First-principles data

Compound	Symmetry	Functional	Remark	Maximum zone-center phonon frequency (no LO-TO splitting) [1/cm]
Sr3Y2MoO9	#164	PET-OMat-S (machine-learned potential)	without LO-TO splitting	773